Calculated properties

MgPSn, thin film exposing the (100) face, film thickness ~9 Å, plane indexed on the ordered lattice; hybrid DFT (HSE06) (remark: doubtful: this k-mesh is coarse for a metal); vacuum work function: 3.4 eV
Ni₂Ti₂Zn₃(101̄1) (R3̄m, rhombohedral), 10.7 Å slab; DFT (PBEsol); vacuum work function: 3.4 eV
Y3Co2Sn3 (C2/m), (010) surface, 6.5 Å film; DFT (PBEsol); vacuum work function: 4.1 eV
Nb₂Se₆Ti, P incorporated on the Se sublattice (next to 1 Nb and 2 Ti) in a sheet, 1/18 substitution; DFT (PBEsol); vacuum work function: 5.0 eV
Ag₂PdY₃(110) (P4/mmm, tetragonal), 7.5 Å slab; DFT (r2SCAN); vacuum work function: 3.3 eV
Hf₂MgNi₂, thin film exposing the (100) face, thickness ≈ 7 Å, indices referred to the ordered cell, Ti substituted for the outermost Hf; rev-vdW-DF2; vacuum work function: 4.2 eV
Y8Ag2Ga, (100) film, about 8 Å thick (on the ordered crystal's own axes), with Li for the outermost Ag; WC; vacuum work function: 2.3 eV
TiTe4 (P4/mcc), (110) surface, 13.7 Å film; DFT (r2SCAN); vacuum work function: 4.5 eV